DFT results

## InGaZnO4 (amorphous, low density, 5.53 g/cm³), O atom (bonded to 2 In and 1 Ga; to 2 In and 2 Ga without the defect; 3.01 Å from the defect) at interstitial H (charge -1; as a hydroxyl; nearest metals Ga at 2.3 Å, Ga at 2.4 Å, Ga at 3.0 Å, Ga at 3.0 Å and Ga at 3.1 Å)
r2SCAN results
remark: not checked against measurements; a learned potential made the glass; metals trap two of the electrons, and in HSE06 such forms are almost never as stable as charge +1; includes a lasting rearrangement of the glass; without the cell's charged background, about 0.2 eV higher per unit of positive charge; with the core hole its sign may differ
initial-state contribution to the O 1s binding energy shift from the average over O atoms in the defect-free film: 0.40 eV
O 1s binding energy shift in the initial-state approximation, relative to the same atom without the defect: 0.16 eV